Calculated properties

ZrNbNO3 in P21 by r²SCAN (remark: doubtful) → average electron effective mass 2.26 mₑ
CaSb2O4 in No. 12, atomically thin sheet, 1 layer by r2SCAN+rVV10 (remark: doubtful) → average electron effective mass 1.35 mₑ
CaYLuO4 in No. 36 by GGA-PBEsol → average electron effective mass 0.76 mₑ
HgZn2S2Se in No. 156 by SCAN+rVV10 → average electron effective mass 0.10 mₑ
Ba2InGaO5 in Cm by WC → average electron effective mass 0.31 mₑ
Mg6TeSe5 in No. 12 by GGA-PBEsol (remark: doubtful) → average electron effective mass 0.27 mₑ
Ca4CuAg3Te4F4 in No. 121 by PBEsol+D3 → average electron effective mass 0.21 mₑ
CrSeI in No. 11, atomically thin sheet, 1 layer by HSE → average electron effective mass 0.51 mₑ
Cs2LiSb in Cmcm by SG4 → average electron effective mass 0.18 mₑ
Hf3TiS8 in No. 166 by r²SCAN → average electron effective mass 0.34 mₑ
Hf2ZrS4Se2 in No. 5, atomically thin sheet, 2 layers by HSE06+D3 (remark: doubtful) → average electron effective mass 0.43 mₑ
B4Te3SeS4 in No. 1 by HSE06+D3 (remark: doubtful) → average electron effective mass 0.48 mₑ